At the LDA level, the (10-10) surface of Sc3FeIn3Ge2 (P-62m) (18.3 Å film) shows a calculated VBM–CBM gap of 0.00 eV.